Within binary-encounter-Bethe (BEB) theory on G0W0 levels//ωB97X-D3(BJ), gaseous Mo(CO)5(OH2) (name: aquapentacarbonylmolybdenum) (remark: not checked against measurements) is found to have a 50 eV total electron ionisation (EI) cross-section of 22.1 Å², a 70 eV total electron ionisation (EI) cross-section of 24.1 Å², a 100 eV total electron ionisation (EI) cross-section of 24.2 Å², a 200 eV total electron ionisation (EI) cross-section of 20.2 Å², a 500 eV total electron ionisation (EI) cross-section of 12.4 Å² and a 1000 eV total electron ionisation (EI) cross-section of 7.66 Å².